Relaxed structures from a DFT study of interstitial H in amorphous Sn-Zn oxide (Sn:Zn = 1:2)

They can include metastable forms and reference structures, such as a clean host or a free molecule. Learned potentials proposed many of the starting structures, and made any amorphous part.

A periodic cell (HO88Sn22Zn44, charge -1), relaxed in HSE06:
155
Lattice="12.3566 0 0 0 12.3566 0 0 0 12.3566" pbc="T T T"
O 8.336 0.843 0.055
Zn 10.685 5.858 0.262
Zn 2.765 1.665 0.441
Zn 6.383 1.026 0.518
Zn 11.491 2.398 0.499
O 2.396 7.502 0.591
O 4.605 9.034 0.57
O 0.837 1.528 0.658
O 4.821 2.248 0.682
Zn 6.473 9.606 0.661
O 7.355 4.327 0.796
O 5.802 11.582 0.759
O 4.402 5.428 0.908
Zn 11.26 9.19 0.917
Sn 7.752 6.352 1.023
Sn 0.466 11.982 1.048
O 2.739 11.983 1.016
O 11.686 7.23 1.223
O 8.136 8.452 1.223
O 0.959 4.435 1.307
O 0.577 10.034 1.333
O 9.762 2.692 1.448
Zn 1.158 6.336 1.591
O 11.017 0.182 2.011
Sn 9.066 0.863 2.034
O 9.522 5.85 1.992
Zn 2.09 9.016 1.951
O 7.169 1.56 2.356
O 8.388 11.4 2.543
Zn 7.237 3.524 2.579
O 2.783 1.976 2.681
O 6.681 6.285 2.673
Zn 6.389 11.7 2.685
Zn 4.75 2.238 2.766
Zn 4.841 5.563 2.822
O 10.524 9.154 2.786
Zn 10.239 4 2.868
O 6.44 9.707 2.924
Sn 1.509 3.489 2.981
Sn 8.445 9.393 2.988
Sn 10.806 7.106 3.119
O 1.191 7.673 3.14
Sn 2.937 12.066 3.094
O 0.946 12.161 3.132
O 12.039 2.63 3.22
O 2.693 5.126 3.161
O 4.828 0.326 3.318
O 3.116 10.053 3.306
O 5.499 3.808 3.599
O 11.534 5.327 3.567
Zn 4.82 9.046 3.591
Sn 11.714 0.799 3.969
O 8.554 3.929 4.014
O 4.337 7.19 3.968
O 9.59 1.232 4.117
Zn 7.826 5.808 4.146
O 8.905 7.461 4.059
Sn 2.434 6.722 4.321
Zn 11.792 9.808 4.326
O 8.659 9.937 4.909
O 11.09 11.498 4.949
O 1.504 3.398 5.049
O 11.296 7.972 5.057
Zn 12.068 4.613 5.233
Zn 9.12 11.787 5.159
O 2.996 12.064 5.227
Zn 4.963 0.466 5.329
O 4.153 2.241 5.623
Sn 8.772 2.571 5.591
O 1.147 5.997 5.625
O 4.755 9.455 5.616
O 6.601 11.809 5.642
O 6.811 2.172 5.742
Sn 5.488 3.808 5.671
O 6.655 5.485 5.685
Zn 2.227 1.61 5.779
O 10.586 3.432 5.814
O 0.818 10.013 5.847
O 0.309 1.034 5.87
O 3.905 5.161 5.874
O 2.585 8.063 5.941
Sn 9.398 8.28 5.912
Sn 2.847 10.112 5.935
Zn 4.53 7.412 6.086
Zn 6.492 9.969 6.287
Zn 0.564 7.892 6.351
O 7.457 8.329 6.639
O 8.928 0.658 6.727
Sn 2.201 4.52 6.669
Zn 12.214 11.513 6.738
O 9.193 6.441 6.821
Zn 11.943 2.445 6.986
O 8.41 3.667 7.317
O 0.198 4.353 7.281
Zn 10.043 4.721 7.295
Sn 7.174 6.48 7.322
O 10.132 9.507 7.274
Sn 6.953 0.378 7.389
O 4.931 0.466 7.743
Zn 4.345 2.254 7.732
O 2.487 2.757 7.664
O 5.618 3.682 7.798
O 5.298 7.02 7.797
O 2.982 10.498 7.869
O 12.315 7.325 8.08
O 6.991 10.808 8.197
O 10.713 2.287 8.399
O 2.34 5.587 8.374
Zn 10.014 0.528 8.547
Zn 8.685 9.912 8.595
O 11.883 11.938 8.586
Zn 10.941 8.419 8.736
Zn 3.492 12.115 8.918
O 7.37 1.36 9.021
Sn 7.309 3.334 8.979
Sn 0.39 5.596 8.965
Zn 3.92 6.437 9.026
O 10.69 5.174 9.135
O 7.509 5.545 9.06
O 9.078 8.159 9.487
Zn 3.171 9.576 9.541
Zn 2.183 2.719 9.63
O 9.485 11.427 9.701
O 2.254 0.841 9.862
O 0.538 3.726 9.887
Zn 9.229 6.242 9.85
Zn 6.156 10.646 9.955
Zn 0.366 0.668 10.147
Sn 10.834 3.29 10.105
Sn 11.328 10.454 10.164
O 3.522 7.876 10.334
O 8.833 3.466 10.371
O 4.355 10.976 10.377
O 1.47 9.606 10.536
Zn 6.42 5.673 10.615
O 6.184 3.604 10.702
O 4.434 5.587 10.723
O 0.663 6.219 10.853
O 11.214 1.585 11.018
H 1.257 10.352 11.128
Zn 1.559 7.83 11.178
O 7.384 10.059 11.269
Zn 8.79 8.617 11.446
O 2.812 3.261 11.479
Zn 8.72 11.535 11.507
O 0.097 11.555 11.453
Zn 0.995 4.407 11.739
O 9.059 6.581 11.758
Sn 4.634 3.938 11.937
O 11.189 4.18 11.919
O 10.153 10 11.944
O 6.368 7.01 11.979
Zn 8.49 3.048 12.216
Sn 4.296 7.209 12.155
Zn 4.121 10.936 12.354

A periodic cell (O88Sn22Zn44), relaxed in r2SCAN:
154
Lattice="12.3566 0 0 0 12.3566 0 0 0 12.3566" pbc="T T T"
Zn 10.716 5.84 0.282
Zn 6.329 1.109 0.496
O 0.867 1.478 0.522
Zn 2.805 1.718 0.5
O 2.302 7.647 0.535
O 4.604 9.091 0.579
Zn 6.48 9.677 0.554
O 4.8 2.32 0.716
Zn 11.515 2.45 0.66
O 5.763 11.64 0.65
O 7.275 4.354 0.826
Zn 11.449 9.038 0.817
O 4.331 5.532 0.916
Sn 7.712 6.39 0.99
O 8.109 8.517 1.072
O 2.711 11.93 1.084
Sn 0.494 11.954 1.2
O 1.018 4.434 1.332
O 11.779 7.126 1.272
O 9.717 2.741 1.479
Zn 1.261 6.336 1.621
O 0.462 10.031 1.823
O 11.03 0.237 2.029
Sn 9.059 0.884 1.995
O 9.495 5.857 1.985
Zn 2.171 9.03 2.017
O 7.165 1.577 2.348
O 8.37 11.4 2.309
Zn 7.254 3.537 2.605
O 10.461 9.107 2.595
Zn 6.382 11.726 2.578
O 2.812 1.999 2.663
O 6.663 6.389 2.667
Zn 4.771 2.31 2.8
Zn 4.85 5.611 2.816
Zn 10.201 4.04 2.893
Sn 8.447 9.426 2.873
O 6.441 9.755 2.863
Sn 1.534 3.515 3.035
O 12.047 2.63 3.148
Sn 10.788 7.094 3.11
Sn 2.993 12.11 3.148
O 2.752 5.129 3.217
O 1.308 7.663 3.171
O 0.994 12.281 3.208
O 4.892 0.378 3.309
O 3.161 10.078 3.402
O 5.529 3.872 3.634
O 11.505 5.311 3.617
Zn 4.892 9.037 3.61
Zn 12.014 9.867 3.92
Sn 11.699 0.841 4.026
O 4.406 7.206 4.031
O 8.878 7.482 4.031
O 9.563 1.214 4.139
O 8.54 3.963 4.055
Zn 7.773 5.849 4.148
Sn 2.503 6.717 4.417
O 8.659 10.014 4.806
O 11.125 11.422 4.845
O 11.321 8.062 4.95
O 1.498 3.357 5.089
Zn 9.175 11.798 5.196
Zn 5.075 0.564 5.308
Zn 12.054 4.643 5.289
O 3.058 12.129 5.253
Sn 8.776 2.565 5.613
O 4.803 9.473 5.63
O 4.172 2.272 5.654
Sn 5.516 3.854 5.722
O 1.139 5.996 5.662
O 0.862 9.954 5.656
O 6.626 11.84 5.712
Zn 2.228 1.566 5.831
O 6.814 2.172 5.766
O 10.61 3.395 5.84
O 6.718 5.531 5.77
Sn 9.437 8.398 5.793
O 0.282 0.99 5.922
O 3.916 5.2 5.927
Sn 2.879 10.124 5.879
O 2.636 8.051 6.048
Zn 4.601 7.465 6.148
Zn 0.54 7.944 6.325
Zn 6.519 10.006 6.295
O 7.496 8.376 6.541
Zn 12.21 11.339 6.614
Sn 2.208 4.5 6.701
O 8.976 0.598 6.794
O 9.327 6.551 6.908
Zn 11.964 2.417 7.043
O 0.201 4.315 7.31
Zn 10.049 4.721 7.287
O 10.146 9.45 7.34
O 8.454 3.626 7.366
Sn 7.254 6.597 7.388
Sn 6.987 0.351 7.495
O 2.48 2.709 7.69
Zn 4.347 2.226 7.757
O 5.618 3.656 7.835
O 2.885 10.604 7.812
O 4.972 0.464 7.898
O 5.353 7.111 7.881
O 12.233 7.275 8.033
O 7.02 10.772 8.266
O 2.344 5.571 8.411
Zn 10.486 7.767 8.414
Zn 10.201 0.348 8.481
O 10.775 2.15 8.473
O 11.932 11.629 8.487
Zn 8.701 9.862 8.664
Sn 7.301 3.318 9.014
O 7.483 5.5 9.049
Sn 0.388 5.574 8.991
Zn 3.856 6.569 9.005
Zn 3.449 12.124 8.965
O 10.686 5.124 9.139
O 7.454 1.321 9.154
O 8.865 7.996 9.41
Zn 2.795 9.613 9.442
Zn 2.208 2.704 9.644
O 9.674 11.291 9.764
O 0.536 3.668 9.917
Zn 6.015 10.545 9.941
O 2.266 0.833 10.023
Zn 9.154 5.94 10.021
O 0.926 9.354 10.013
Sn 11.638 10.474 10.145
Sn 10.852 3.21 10.153
O 3.364 7.986 10.314
O 8.848 3.577 10.403
O 4.214 10.859 10.359
Zn 6.313 5.771 10.513
O 6.165 3.668 10.715
O 4.356 5.672 10.702
Zn 0.542 0.857 10.805
O 0.637 6.173 10.886
Zn 1.393 7.886 11.122
Zn 8.466 11.901 11.134
O 11.131 1.535 11.176
O 7.464 10.168 11.167
Zn 8.824 8.613 11.368
O 10.694 9.241 11.449
O 2.807 3.299 11.487
O 0.095 11.486 11.654
Zn 1.012 4.405 11.763
O 9.075 6.562 11.792
O 6.327 7.059 11.919
Sn 4.617 4.026 11.953
O 11.213 4.152 11.96
Sn 4.221 7.3 12.113
Zn 8.436 3.115 12.233
O 8.257 0.996 12.322
Zn 4.053 10.953 12.324
